First-principles data

Compound  Symmetry  System  Method  Remark  Result
Pb4STe3  P4/mmm, no. 123  [001] axis strained uniaxially by +1%  r2SCAN  -  volume per atom 33.3 Å³/atom
AuCuS  Cmcm  -  r2SCAN  -  formation enthalpy -0.16 eV atom⁻¹
Pt4GeTe5  R-3m  -2.4% biaxial strain in the (11-20) plane  r2SCAN  -  volume per atom 21.5 Å³/atom
AgNaI6  P-1, no. 2  -0.75% (001) biaxial strain  AM05  doubtful: it relaxed to a cell whose proportions differ from the given one's by over 8%  volume per atom 40.7 Å³/atom
L12 TaCo3  Pm-3m  -1.5% uniaxial strain along [111]  EAM (force field)  -  energy relative to the unstrained structure 2.574 meV per atom; stress along the uniaxial loading direction (positive for tension) -4.435 GPa
Na2FeBr4  Cmmm  spins parallel  LDA  -  magnetic moment per atom 0.57 μB/atom
Ni2FeTe4  C2/m, no. 12  -0.5% (100) biaxial strain  PBEsol  -  a-axis length 12.27 Å; b 3.850 Å; unit-cell parameter c 6.559 Å; mass per unit volume 8.498 g/cm^3; average nearest-neighbour interatomic distance 2.544 Å; shortest bond length from Ni to its first coordination sphere 2.537 Å
Cu2ZnZrSe3Te  Cm  -  PBEsol  -  average distance from the Zr site to its 4 nearest neighbors 2.688 Å
Sc2SeTe2  R-3m, no. 166  -  LDA  -  formation enthalpy -1.36 eV atom⁻¹
Cu2SnTe3  Imm2  +1% biaxial strain in the (010) plane  HSE06  -  energy relative to the unstrained structure 1.709 meV per atom; mean in-plane stress σ∥ (positive = tensile) 0.928 GPa
AgY5Se8  I-4, no. 82  -  HSE06  -  calculated direct gap Eg,dir 2.593 eV
Ta3Nb2CrC6  P3m1  -4.5% uniaxial strain along [1-100], other dimensions held  MS-PBEl  -  density of electronic states g(E) within roughly 0.4 eV on either side of the Fermi level 0.314 states/eV per atom; spin polarisation of the electronic states near the Fermi level 4.79 %; maximum local spin moment 2.094 μ_B